With ωB97M-V/C-PCM//B3LYP-D4, we obtain for the aqueous cleavage of the Si-O bond of Si(OH)3-OSi(OH)3 (a cluster model of SiO2) by HF (no further explicit waters, etchant at 1 mol/L, associative path) (remark: this method missed its lab check) a reactant-complex free energy at 25 °C, referenced to the free reactants of 3.5 kJ/mol, a Gibbs free energy difference ΔG at 25 °C of transition state 1 (Si-F formation accompanied by H transfer) with respect to the sum of the isolated reactants of 100.0 kJ/mol, a ΔG_IM relative to the sum of the isolated reactants (adduct intermediate, T = 25 °C) of 5.4 kJ/mol, a Gibbs free energy ΔG at 25 °C of the second transition state, in which the Si–O bond breaks and H is transferred, referenced to infinitely separated reactants of 100.0 kJ/mol and a ΔG(separated reactants → product complex) at 25 °C of -6.8 kJ/mol.
With LC-ωPBE-D3(BJ)/SMD//B3LYP-D4, we obtain for aqueous-phase Si–H bond scission by H2O with H3PO4 assistance in the Si model cluster Si(SiH3)F2-H (with 3 extra explicit water molecules and 1 M etchant, via an associative route) (remark: this method missed its lab check) a reactant-complex free energy at 25 °C, referenced to the free reactants of 15.1 kJ/mol, a Gibbs free energy difference ΔG at 25 °C of transition state 1 (Si-O formation accompanied by H transfer) with respect to the sum of the isolated reactants of 52.0 kJ/mol, a ΔG_IM relative to the sum of the isolated reactants (adduct intermediate, T = 25 °C) of 30.4 kJ/mol, a Gibbs energy change from the separated reactants to transition state 2 (Si–H bond scission accompanied by hydrogen transfer) at 25 °C of 69.3 kJ/mol and a ΔG(separated reactants → product complex) at 25 °C of -72.7 kJ/mol.